We ran r2SCAN on Cu2Au2Sb in P4/mbm and found that its Cu 3d PDOS at E_F (states/eV/Cu atom) is 0.095, its Au 5d PDOS at E_F (states/eV/Au atom) is 0.085, its Sb 5s PDOS at E_F (states/eV/Sb atom) is 0.070 and its Sb 5p PDOS at E_F (states/eV/Sb atom) is 0.57.
We ran r2SCAN on Co1 Fe3 in Cmme, #67 and found that its interband imaginary permittivity ε″ at 3 eV is 14 and its interband imaginary permittivity ε″ at 5 eV is 5.5.
When Ag1 Ba1 Cu1 Ge2 in I-4m2, #119 is calculated with r2SCAN, the V/N is 21.6 Å³/atom.
When F4 Li1 Ru1 in P21/c, #14 is calculated with r2SCAN, the nearest-neighbour bond length d(Ru–F) is 1.96 Å and the nearest-neighbour bond length d(Li–F) is 2.01 Å.
When Hf2 N6 Nb1 Zr3 in C2/m, #12 is calculated with r2SCAN, the electron occupation of the 5d subshell per hafnium atom is 2.3, the mean energy of the filled hafnium 5d states measured from the Fermi level is -5.06 eV, the electron occupation of the 4d subshell per zirconium atom is 2.5, the mean energy of the filled zirconium 4d states measured from the Fermi level is -4.47 eV, the electron occupation of the 4d subshell per niobium atom is 3.7 and the mean energy of the filled niobium 4d states measured from the Fermi level is -3.41 eV.
We ran r2SCAN on C1 O7 Si1 Y2 in P-1, #2 and found that its electron occupation of the 2p subshell per oxygen atom is 4.9 and its oxygen 2p band centre (filled states only, valence band top at zero) is -2.73 eV.
When C8H9N3 in P21/c, #14 is calculated with r2SCAN+rVV10, the V/N is 8.8 Å³/atom.
When Ca2RhSnGe in C2/m is calculated with r2SCAN, the reflectance (λ = 450 nm) is 44 %, the reflectance (λ = 550 nm) is 46 %, the reflectance (λ = 633 nm) is 49 % and the reflectance (λ = 650 nm) is 49 %.
When B1 La1 Rh3 Si1 in Cmcm, #63 is calculated with r2SCAN, the reflectance (λ = 450 nm) is 48 %, the reflectance (λ = 550 nm) is 47 %, the reflectance (λ = 633 nm) is 52 % and the reflectance (λ = 650 nm) is 52 %.
We ran r2SCAN + SOC on C6H24F6N2O2Sn in C2/m, #12 and found that its valence-band spin splitting Δ_v is 0.00 meV, its linear spin-splitting coefficient for holes is 0.00 eV Å, its conduction band spin-splitting energy is 0.00 meV and its linear spin-splitting coefficient of the conduction band is 0.00 eV Å.
We ran r2SCAN on Cu3 F12 Fr2 Zr1 in R-3m, #166 and found that its distance to the convex hull is 0.0 meV atom⁻¹, its crystallographic density D_x is 5.18 g/cc and its formation energy E_f calculated with spin–orbit coupling (SOC) is -2.750 eV atom⁻¹.
When Br2 Po1 Tl4 in I-42d, #122 is calculated with r2SCAN+rVV10, the nearest-neighbour bond length d(Tl–Br) is 3.27 Å and the nearest-neighbour bond length d(Tl–Po) is 3.34 Å.
When Au1 Ge1 in P63/mmc, #194 is calculated with r2SCAN, the colour parameter L* is 91, the a* (CIELAB colour) is -2, the CIELAB yellow-blue coordinate b* is 5 and the C*_ab is 6.
When Co1 Hf2 Rh1 in P4/mmm, #123 is calculated with r2SCAN, the interband imaginary permittivity ε″ at 3 eV is 16 and the interband imaginary permittivity ε″ at 5 eV is 13.
When MgIn3Sn4 in P4/mmm is calculated with r2SCAN, the electron occupation of the 5p subshell per tin atom is 2.5 and the mean energy of the filled tin 5p states measured from the Fermi level is -3.01 eV.
When Ca1 Mg1 N3 Ta1 in P21/m, #11 is calculated with r2SCAN, the E_coh with spin-orbit coupling is 5.62 eV atom⁻¹.
We ran r2SCAN on As1 Cr1 Fe1 Mn1 in F-43m, #216 and found that its J_s is 0.45 T and its P(E_F) is 93 %.
When Br6 Na1 Sr1 Y1 in P-31c, #163 is calculated with r2SCAN+rVV10, the magnitude of C_Q(Br) is 74.8 MHz and the highest Br NQR frequency is 40.8 MHz.
When Nb1 O4 V1 in P2/c, #13 is calculated with r2SCAN+U, the distance to the convex hull is 0.0 meV atom⁻¹ and the crystallographic density D_x is 5.26 g/cc.
When B2 Nb2 Ru5 Zr1 in Cmmm, #65 is calculated with r2SCAN, the nearest-neighbour bond length d(Ru–B) is 2.20 Å, the nearest-neighbour bond length d(Nb–Ru) is 2.65 Å, the nearest-neighbour bond length d(Nb–B) is 2.69 Å and the nearest-neighbour bond length d(Zr–B) is 2.71 Å.
When BaRhZnIn2 in P4/mmm is calculated with r2SCAN, the magnitude of C_Q(In) is 545 MHz and the highest In NQR frequency is 90.8 MHz.
We ran r2SCAN+rVV10 shifted to the HSE06 gap on Ag1 Br2 Cs1 in P4/nmm, #129 and found that its index of refraction at 589 nm for light polarized perpendicular to the c-axis is 1.89 and its refractive index n in the crystallographic c direction at λ = 589 nm is 1.88.
When KBiVCl6 in P-31c is calculated with HSE06, the calculated E_g^dir is 3.15 eV and the calculated energy gap including spin-orbit interaction is 2.16 eV.
We ran r2SCAN on Ir1 La2 Ru3 in R-3m, #166 and found that its colour parameter L* is 84, its a* (CIELAB colour) is 2, its CIELAB yellow-blue coordinate b* is 7 and its C*_ab is 7.